We ran HSE06 on the zirconium self-interstitial in monoclinic zirconium dioxide [P2₁/c] (charge +1, spin 1/2, about C1 symmetry, nucleus: Zr with 7 O at 2.13 to 2.29 Å and 1 Zr at 2.76 Å, 2.76 Å from the atom with the most spin) (remark: hardly checked against measurements for such a metal; much of the isotropic part may be the PAW potential's error; the isotropic part is numerically unsure by about 3 MHz; the orbital term is left out, and may be large; the isotropic part lacks core polarization) and found that its principal ⁹¹Zr hyperfine value (smallest in size) is -7.76 MHz, its principal ⁹¹Zr hyperfine value (middle in size) is 8.51 MHz and its principal ⁹¹Zr hyperfine value (largest in size) is -42.2 MHz. When a missing zirconium atom in ordered Hf₀.₅Zr₀.₅O₂ [Pc] (polar orthorhombic phase, Hf and Zr in alternate (001) planes, charge -1, spin 1/2, about C1 symmetry, nucleus: Zr with 7 O at 2.09 to 2.32 Å, 2.98 Å from the atom with the most spin) is calculated with HSE06 (remark: the state is in doubt; the isotropic part is numerically unsure by about 3 MHz; the isotropic part lacks core polarization), the principal ⁹¹Zr hyperfine value (smallest in size) is -14.5 MHz, the principal ⁹¹Zr hyperfine value (middle in size) is -14.9 MHz and the principal ⁹¹Zr hyperfine value (largest in size) is -27.1 MHz.